DFT results

r2SCAN gives a neutral missing Zr atom in ZrMnPt2 in No. 139 (32-atom cell) a density of states within about 0.4 eV of the Fermi level of 0.491 states/eV per atom, a spin polarisation near the Fermi level of -28.66 %, a net spin moment of the cell of 33.87 μB and a largest spin moment on one atom of 4.243 μB.

PBEsol predicts that Ni3CuAl6 in No. 156 has a formation energy of -0.54 eV/atom.

PBEsol gives the (10-10) face of FeCoSi in No. 189 (5.1 Å film) a mean distance to the nearest neighbour of 2.260 Å, a distance between the film's outermost nuclei of 3.519 Å and a shortest distance between two atoms of 2.208 Å.

PET-MAD-S 1.6 (machine-learned potential) gives a neutral Cs interstitial in CsKCdSn in Amm2 (32-atom cell, from the pure elements) a formation energy of 0.52 eV.

HISS predicts that the (100) face of Hf2Ta3Si4 in No. 14 (12.8 Å film) has a calculated band gap of 0.00 eV.

HSE06 gives the (001) surface of InGaTe3 in P21/c (11.0 Å film) a mean distance to the nearest neighbour of 2.620 Å, a distance between the film's outermost nuclei of 10.05 Å and a shortest distance between two atoms of 2.507 Å.

SOGGA gives the (010) face of Cs2Li3Br5 in No. 12 (8.7 Å film) an ionization potential of 5.97 eV.

PBEsol predicts that Ti5W3C4 in No. 160 has a density of states within about 0.4 eV of the Fermi level of 0.668 states/eV per atom.

r2SCAN gives a neutral missing vanadium atom (site 1 of 2) in WV2IrO8 in No. 44 (36-atom cell) a mean outward shift of the defect site's first shell of neighbours of 0.207 Å and a largest shift of a host atom of 0.298 Å.

PBEsol gives MgLa3Al2 in P4/mmm a lowest optical phonon at the zone centre (negative if imaginary) of 65.55 cm⁻¹.

PET-OMat-S (machine-learned potential) predicts that a Se-on-Te substitution (site 3 of 3) in zirconium tritelluride in No. 11 (1 in 24) (remark: doubtful: it includes the strain energy of another functional's geometry) has a substitution energy of -0.24 eV.

r²SCAN+SOC predicts that the (010) face of Pd3Au2Al in No. 65 (6.2 Å film) (remark: doubtful: it includes the strain energy of another functional's geometry) has a surface energy of 1.55 J/m2.

HSE06 gives the (11-20) face of RuRhCoAl in No. 156 (6.8 Å film) (remark: doubtful: it includes the strain energy of another functional's geometry) a surface energy of 2.08 J/m2.

HSE06 predicts that CuGeNO in No. 26 has a calculated smallest direct gap of 2.736 eV.

r2SCAN gives a Sc-on-Mg substitution in NaMgSb in No. 129 (1 in 8) a lattice constant a of 4.650 Å, a lattice constant c of 7.654 Å, a mean distance from the doped site to its 12 nearest neighbours of 3.276 Å and a change in volume per atom of 0.606 %.

PBEsol gives the (110) face of TiRuPtAl in No. 99 (4.4 Å film) a work function of 4.70 eV.

WC predicts that an O-on-N substitution (site 1 of 4) in GaAl4BN6 in No. 143 (1 in 18) (remark: doubtful: it includes the strain energy of another functional's geometry) has a substitution energy of -0.12 eV.

v2-sregTM predicts that the (110) face of Ti2W in No. 139 (13.5 Å film) has a work function of 4.68 eV.

When undoped ZnSe0.5Te0.5 (alloy, F-43m) is measured, the band gap is 2.12 eV. HSE06 predicts that a neutral missing Te atom (site 1 of 4) in Zn2SeTe in No. 160 (48-atom cell) has a calculated widest gap near the Fermi level of 1.451 eV and a calculated gap between filled and empty levels of 1.451 eV.

r2SCAN gives CoPdZn6 in No. 123 a density of states within about 0.4 eV of the Fermi level of 0.480 states/eV per atom.

HSE06 predicts that the (100) surface of Zr8Au in I4/mmm (9.6 Å film) has a work function of 3.41 eV.

r2SCAN predicts that Hg2Zn3Se2S2Te in Pm has a density of 6.247 g/cm³, a mean distance to the nearest neighbour of 2.463 Å, a lattice constant a of 7.149 Å, a lattice constant b of 4.137 Å, a lattice constant c of 17.19 Å and a β of the conventional cell of 98.03 °.

r2SCAN gives SrMg5Bi4 in P-3m1 a lattice constant a of 4.742 Å and a lattice constant c of 15.40 Å.

HSE12s+SOC predicts that a (110) film of Ru4RhAl5 (about 9 Å thick ({310} on the underlying cubic axes), with Pt for the outermost Al) has a density of states within about 0.2 eV of the Fermi level of 0.496 states/eV per atom.